## ZrMo2VSi4 in Pmm2
HSEsol+SOC results
density of states within about 0.2 eV of the Fermi level: 0.433 states/eV per atom

## SnScMg₂ in #123, at 2 GPa
LAK results
density of states within about 0.2 eV of the Fermi level: 0.329 states/eV per atom
mean Fermi velocity: 7.249 10⁵ m/s

## TiZr₂MoN₄ in #25
r2SCAN+SOC results
density of states within about 0.2 eV of the Fermi level: 0.404 states/eV per atom

## InZnY₂ in #225
TASK results
density of states within about 0.2 eV of the Fermi level: 0.554 states/eV per atom
mean Fermi velocity: 4.702 10⁵ m/s